DFT results

* Ta₂W₂Se₇S [Cm, No. 8], 1 + 1 superlattice: PBE+D3(BJ) average bond length from W to its 6 closest atoms 2.546 Å, average bond length from Ta to its 6 closest atoms 2.552 Å